{"compound": "germylpotassium", "space_group": "R3m", "method": "DFT (PBEsol)", "formation energy from the elements [eV/atom]": -0.12}
{"compound": "Ti6NbAlC4", "space_group": "P-6m2", "method": "DFT (PBEsol)", "formation energy from the elements [eV/atom]": -0.74}
{"compound": "Y2Au2Ga", "space_group": "Cmmm", "method": "DFT (r2SCAN)", "formation energy from the elements [eV/atom]": -0.83}
{"compound": "Al8Si", "space_group": "I4/mmm", "method": "AM05", "remark": "doubtful: it includes the strain energy of another functional's geometry", "formation energy from the elements [eV/atom]": 0.02}
{"compound": "V2SSe2Te", "space_group": "P3m1", "method": "HSE06+D3(BJ)", "formation energy from the elements [eV/atom]": -0.85}
{"compound": "zinc orthosilicate", "space_group": "Cmmm", "method": "RPA@r2SCAN", "formation energy from the elements [eV/atom]": -2.11, "experiment": "Zn2SiO4 (R-3): formation enthalpy -1636.7 kJ/mol (298 K)"}
{"compound": "Sr3AsBi", "space_group": "Pmmn", "method": "DFT (r2SCAN)", "formation energy from the elements [eV/atom]": -1.24}
{"compound": "La2PtNiN", "space_group": "P4/mmm", "method": "DFT (r2SCAN)", "formation energy from the elements [eV/atom]": -1.03}